{"formula": "BaZrN2", "sg": "P4/nmm", "xc": "derived from G0W0 with the Wannier-Mott model (from r²SCAN)", "calculated absolute difference between the optical band gap and 3.9 eV [eV]": 1.78}
{"formula": "Li4SrP2", "sg": "R-3m", "xc": "derived from G0W0 with the Wannier-Mott model (from r²SCAN)", "calculated absolute difference between the optical band gap and 3.9 eV [eV]": 1.85}
{"formula": "BaBe2N2", "sg": "I4/mcm", "xc": "derived from G0W0 with the Bethe-Salpeter equation (from r²SCAN)", "calculated absolute difference between the optical band gap and 3.9 eV [eV]": 1.47}